DFT results

compound; symmetry; case; theory; remark; result
HfAg8; I4/mmm; -; MACE-MPA-0 (machine-learned potential); -; volume 18.3 Å³ per atom
Al₂Nb₂C₃; C2/m; -; DFT-HSE06; -; density of states within about 0.4 eV of the Fermi level 0.285 states/eV per atom
Y₂PdGa; P2₁/m; Zn-for-Pd substitution, substitution level 1/8; DFT-r2SCAN; -; "lattice constant a 5.912 Å; lattice constant b 4.444 Å; lattice constant c 7.640 Å; mean distance from the doped site to its 9 nearest neighbours 3.010 Å; change in volume per atom 0.648 %"
Mg3ScNi4; P4/mmm; neutral Mg vacancy (next to 5 Mg, 8 Ni and 1 Sc), 32-atom cell; DFT-r2SCAN; doubtful: the average over energy may be far from the value at the Fermi level itself, and can even change the other way; density of states within about 0.4 eV of the Fermi level 0.520 states/eV per atom
K₂NaInAs₂; C2/c; neutral In on the K site, vs. pure elements, 24 atoms/cell; LAK; doubtful: it includes the strain energy of another functional's geometry; formation energy 1.33 eV
KHg₄As₃; P4/mmm; -; WC; -; volume 24.9 Å³ per atom
ScMnRuSi₂; I4̄m2; -; DFT-r2SCAN; -; "lattice constant a 3.880 Å; lattice constant c 10.18 Å"
La₂Au₂Al(100) surface; P4/mbm; 11.8 Å thick layer; r²SCAN+D3(BJ)+SOC; -; calculated band gap 0.00 eV
CaScCu₂Ga₂; P3̄m1; -; DFT-r2SCAN; -; volume 18.5 Å³ per atom
CsK₂At₃; P3̄m1; -; HISS; -; calculated band gap 4.18 eV
Pt₅S₃Se₆Te; P3m1; neutral S interstitial, 45-atom host supercell; r²SCAN+rVV10; -; density of states within about 0.4 eV of the Fermi level 0.220 states/eV per atom
WMo₂Al; Fm3̄m; neutral Mo on the Al site, vs. pure elements, 32 atoms/cell; DFT-r2SCAN; -; formation energy -0.15 eV
Ga₈P₃As₅; Cm; Se-for-P substitution (site 3 of 3), substitution level 1/6; DFT-HSE06; -; "calculated widest gap near the Fermi level 1.378 eV; calculated gap between filled and empty levels 0.000 eV"
PtTiNb₂S₈; P3m1; W-for-Nb substitution (site 2 of 2), substitution level 1/8; GFN1-xTB (tight binding); -; density of states within about 0.4 eV of the Fermi level 0.877 states/eV per atom
La6ZnIn5; Cmmm; -; DFT-PBEsol; -; "lattice constant a 5.463 Å; lattice constant b 16.40 Å; lattice constant c 7.745 Å; density 7.050 g/cm³; mean distance to the nearest neighbour 3.310 Å; shortest distance between two atoms 3.277 Å"
IrPtTe₆(101̄0) surface; R3̄; 9.4 Å thick layer; DFT-r2SCAN; -; work function 4.84 eV